Computed values

hybrid DFT (HSE06) run on InAgSiSe4 in I-4 finished: theoretical VBM–CBM gap = 2.3 eV
hybrid DFT (HSE06) run on PdMnLaSb2 in P4/nmm finished: theoretical VBM–CBM gap = 0.0 eV
DFT (LDA) run on Sn4TiSe8Te2 in P3m1 finished: theoretical VBM–CBM gap = 0.0 eV
HSE12 run on SnCuO2 in C2/m, (010) in-plane biaxial strain of -1.5% finished: theoretical VBM–CBM gap = 2.6 eV
GW (G₀W₀@PBEsol) run on CoTi in Pm-3m, ε_[111] = -2.4%, uniaxial finished: theoretical VBM–CBM gap = 0.0 eV; vs experimental value: unstrained CoTi (Pm-3m): band gap = 0 eV (a metal, no gap)
hybrid DFT (HSE06) run on SnCsBr3 in P4/mbm, (001) in-plane biaxial strain of +3% finished: theoretical VBM–CBM gap = 1.2 eV
DFT-PBEsol run on W2Si3C5 in Imm2, ε_[010] = +3%, uniaxial finished: theoretical VBM–CBM gap = 0.0 eV
r2SCAN+rVV10 run on AlCr2N in P6_3/mmc finished: theoretical VBM–CBM gap = 0.0 eV